DFT results

a Si dangling bond (backed by three O) near the interface of SiO2 on Si(001) (model 2), 2.6 Å into the amorphous SiO2 from interface 1, total charge 0, reaction: Si• + HF → Si-F + H | LC-ωPBE + transition-state theory with a kT/h prefactor (remark: one path at one site in one model; the released atom ends up bonded, not free; may include a change elsewhere in the stack; the reactants have a lower arrangement; not checked against measurements) | log10 k_f (k_f in s⁻¹, ZPE-corrected) at 125 °C 5.0 | log10 k_f (k_f in s⁻¹, ZPE-corrected) at 400 °C 8.5
a Si dangling bond (backed by three C) near the interface of SiO2 on the polar faces of 4H-SiC, 0.8 Å into the 4H-SiC from interface 1, the Si face, (0001), of 4H-SiC against SiO2, total charge 0, reaction: Si-H + HCl → Si-Cl + H2 | r2SCAN + transition-state theory with a kT/h prefactor (remark: one path at one site in one model; not checked against measurements) | log10 k_f (k_f in s⁻¹, ZPE-corrected) at 125 °C -4.5 | log10 k_f (k_f in s⁻¹, ZPE-corrected) at 400 °C 2.9 | zero-point-corrected log10 of the reverse reaction rate in s⁻¹ at 125 °C -3.2 | zero-point-corrected log10 of the reverse reaction rate in s⁻¹ at 400 °C 3.6